Q: What does r²SCAN-D4//ωB97X-D3(BJ) give for the gas-phase dissociation Hf(NEtMe)3 → Hf(NEtMe)2 + NEtMe (remark: not checked against measurements)?
A: The BDE at 0 K is 4.07 eV.

Q: What does CCSD(T)//ωB97X-D3(BJ) give for the P + Br dissociation channel of the isolated PBr molecule (remark: not checked against measurements)?
A: The BDE at 0 K is 2.60 eV.

Task: estimate the ωB97M-V//ωB97X-D3(BJ) result for the gas-phase dissociation HfEt(NMe2) → Hf(NMe2) + C2H5 (remark: not checked against measurements; the spin-orbit correction may lower a closed shell slightly too much).
Answer: BDE at 0 K 2.77 eV

Task: estimate the B2GP-PLYP-D3(BJ)//ωB97X-D3(BJ) result for the gas-phase dissociation ZrF4(NMe3) → ZrF3(NMe3) + F (remark: not checked against measurements).
Answer: BDE at 0 K 6.80 eV

Q: What does PBE0-D3(BJ)//ωB97X-D3(BJ) give for the gas-phase dissociation Ru(EtCp)Me(CO)2 → RuMe(CO)2 + EtCp (remark: not checked against measurements)?
A: The BDE at 0 K is 4.10 eV.

Q: What does ωB97M-V//ωB97X-D3(BJ) give for the gas-phase dissociation SiMe(NMe2)2 → Si(NMe2)2 + CH3 (remark: not checked against measurements)?
A: The BDE at 0 K is 1.64 eV.

Task: estimate the CCSD(T)//ωB97X-D3(BJ) result for the gas-phase dissociation BMeCl2 → BMeCl + Cl (remark: not checked against measurements).
Answer: BDE at 0 K 5.18 eV

Task: estimate the ωB97M-V//ωB97X-D3(BJ) result for the gas-phase dissociation Ti(MeCp)F3 → TiF3 + MeCp (remark: not checked against measurements).
Answer: BDE at 0 K 3.00 eV

Q: What does ωB97M-V//ωB97X-D3(BJ) give for the gas-phase dissociation ZnMe2(PH3) → ZnMe2 + PH3 (remark: not checked against measurements)?
A: The BDE at 0 K is 0.04 eV.

Q: What does r²SCAN-D4//ωB97X-D3(BJ) give for the gas-phase dissociation SnMe3(OAc) → SnMe2(OAc) + CH3 (remark: not checked against measurements)?
A: The BDE at 0 K is 2.66 eV.

Task: estimate the r²SCAN-D4//ωB97X-D3(BJ) result for the gas-phase dissociation MoO2Cl2(py) → MoO2Cl2 + pyridine (py: pyridine) (remark: not checked against measurements).
Answer: BDE at 0 K 0.79 eV

Q: What does ωB97M-V//ωB97X-D3(BJ) give for the Cd + Br dissociation channel of the isolated CdBr molecule (remark: not checked against measurements)?
A: The BDE at 0 K is 1.49 eV.

Q: What does r²SCAN-D4//ωB97X-D3(BJ) give for the gas-phase dissociation GeH3(OiPr) → GeH2(OiPr) + H (remark: not checked against measurements)?
A: The BDE at 0 K is 3.34 eV.

Q: What does B2GP-PLYP-D3(BJ)//ωB97X-D3(BJ) give for W(CO)₂(NO)(g) dissociating to W(CO)₂(g) and NO(g) (remark: not checked against measurements; spin-contaminated)?
A: The BDE at 0 K is 3.48 eV.

Q: What does PBE0-D3(BJ)//ωB97X-D3(BJ) give for the gas-phase dissociation Si(OH)2(OMe)2 → Si(OH)2(OMe) + OCH3 (remark: not checked against measurements)?
A: The BDE at 0 K is 5.00 eV.

Task: estimate the PBE0-D3(BJ)//ωB97X-D3(BJ) result for the gas-phase dissociation CoBr(CO)2 → CoBr(CO) + CO (remark: not checked against measurements).
Answer: BDE at 0 K 1.02 eV